Co_Zr in m-ZrO2 (charge +1, spin 2, about C1 symmetry, nucleus: O with 1 Co at 2.08 Å and 3 Zr at 2.11 to 2.23 Å, 2.08 Å from the atom with the most spin) was studied in HSE06 (remark: a lower, rearranged state exists; the ground state is unsure), where its ¹⁷O hyperfine coupling (A_xx + A_yy + A_zz)/3 equals -15.7 MHz, its anisotropic ¹⁷O hyperfine coupling constant b (A∥ = a + 2b) equals -4.47 MHz, its ¹⁷O NQCC equals -2.10 MHz, its η_EFG equals 0.35, its atomic spin population (Voronoi partitioning) equals 0.101 electrons and its spin-up minus spin-down s occupation in the atom's PAW sphere equals 0.008 electrons.
Au_Hf in hafnium zirconium oxide (HfZrO4) (Pc, #7) (polar orthorhombic phase, Hf and Zr in alternate (001) planes, charge 0, spin 1/2, about C1 symmetry, nucleus: O with 1 Au at 2.05 Å, 1 Hf at 2.19 Å and 2 Zr at 2.20 to 2.32 Å, 2.56 Å from the atom with the most spin) was studied in DD-PBE0 on HSE06 geometries, where its ¹⁷O hyperfine coupling (A_xx + A_yy + A_zz)/3 equals -11.3 MHz, its anisotropic ¹⁷O hyperfine coupling constant b (A∥ = a + 2b) equals -6.12 MHz, its ¹⁷O NQCC equals -6.23 MHz and its atomic spin population (Voronoi partitioning) equals 0.031 electrons.
The (Hf_Al–N_O) defect complex in corundum (Al2O3) (charge +1, spin 1/2, about C1 symmetry, nucleus: O with 4 Al at 1.85 to 2.02 Å, 2.62 Å from the atom with the most spin) was studied in r2SCAN on HSE06 geometries (remark: in a test radical the isotropic part was over 25% off the all-electron value), where its ¹⁷O hyperfine coupling (A_xx + A_yy + A_zz)/3 equals -17.3 MHz and its anisotropic ¹⁷O hyperfine coupling constant b (A∥ = a + 2b) equals -8.69 MHz.
Within DD-PBE0 on HSE06 geometries, Zr on Hf's site next to interstitial O in HfO2 (Pca21) (charge -1, spin 1/2, about C1 symmetry, nucleus: O with 3 Hf at 2.05 to 2.15 Å, 2.48 Å from the atom with the most spin) (remark: this charge is never the stable one; the electron may be partly the host's own) is found to have a ¹⁷O hyperfine coupling (A_xx + A_yy + A_zz)/3 of -5.91 MHz, an anisotropic ¹⁷O hyperfine coupling constant b (A∥ = a + 2b) of -5.37 MHz, a ¹⁷O NQCC of 1.96 MHz and an atomic spin population (Voronoi partitioning) of 0.029 electrons.
Cl on O's site in cubic Y2O3 (Ia-3) (charge 0, spin 1/2, about C1 symmetry, nucleus: O with 4 Y at 2.22 to 2.30 Å, 4.24 Å from the atom with the most spin) was studied in DD-PBE0 on HSE06 geometries, where its ¹⁷O hyperfine coupling (A_xx + A_yy + A_zz)/3 equals -11.2 MHz, its anisotropic ¹⁷O hyperfine coupling constant b (A∥ = a + 2b) equals -2.19 MHz, its ¹⁷O NQCC equals -0.66 MHz and its atomic spin population (Voronoi partitioning) equals 0.043 electrons.
Na on Mg's site next to Ti on Mg's site in MgO (Fm-3m) (charge -1, spin 1, about C2v symmetry, nucleus: O with 5 Mg at 2.03 to 2.10 Å and 1 Ti at 2.20 Å, 2.2 Å from the atom with the most spin, mean of 2 alike) was studied in r2SCAN on HSE06 geometries (remark: in a test radical the isotropic part was over 25% off the all-electron value), where its ¹⁷O hyperfine coupling (A_xx + A_yy + A_zz)/3 equals -2.37 MHz and its anisotropic ¹⁷O hyperfine coupling constant b (A∥ = a + 2b) equals 1.57 MHz.
Within PBEsol on HSE06 geometries, Pb on Ga's site in beta-Ga2O3 (C2/m) (charge 0, spin 1/2, on the Ga site with 6 O at a mean 2.00 Å, about Cs symmetry, nucleus: O with 3 Ga at 1.87 to 2.07 Å and 1 Pb at 2.28 Å, 2.28 Å from the atom with the most spin) (remark: this charge is never the stable one) is found to have a ¹⁷O hyperfine coupling (A_xx + A_yy + A_zz)/3 of -48.8 MHz, an anisotropic ¹⁷O hyperfine coupling constant b (A∥ = a + 2b) of -12.8 MHz, a ¹⁷O NQCC of -2.51 MHz and an atomic spin population (Voronoi partitioning) of 0.083 electrons.
Within HSE06, Ir_i in α-quartz SiO2 (charge +2, spin 1/2, about C1 symmetry, nucleus: O with 2 Si at 1.68 to 1.69 Å and 1 Ir at 2.07 Å, 2.07 Å from the atom with the most spin) is found to have a ¹⁷O hyperfine coupling (A_xx + A_yy + A_zz)/3 of -4.06 MHz, an anisotropic ¹⁷O hyperfine coupling constant b (A∥ = a + 2b) of -1.39 MHz, a ¹⁷O NQCC of 6.41 MHz, a η_EFG of 0.22, an atomic spin population (Voronoi partitioning) of 0.003 electrons and a p contribution to the site's PAW-sphere spin magnetisation of 0.002 electrons.
Y_La in A-La2O3 (charge +1, spin 1/2, about C1 symmetry, nucleus: O with 1 Y at 2.26 Å and 3 La at 2.38 to 2.52 Å, 2.96 Å from the atom with the most spin) was studied in PBEsol on HSE06 geometries, where its ¹⁷O hyperfine coupling (A_xx + A_yy + A_zz)/3 equals -5.16 MHz, its anisotropic ¹⁷O hyperfine coupling constant b (A∥ = a + 2b) equals -14.0 MHz, its ¹⁷O NQCC equals -1.98 MHz and its atomic spin population (Voronoi partitioning) equals 0.092 electrons.